* wurtzite AlN (P63mc), S on N's site next to Ti on Al's site, charge +1, spin 1/2, about Cs symmetry, nucleus: Al with 4 N at 1.85 to 1.94 Å, 2.72 Å from the atom with the most spin: r2SCAN on HSE06 geometries (remark: the isotropic part lacks core polarization) isotropic ²⁷Al hyperfine coupling a -1.79 MHz, axial ²⁷Al hyperfine coupling b (A∥ = a + 2b) 0.77 MHz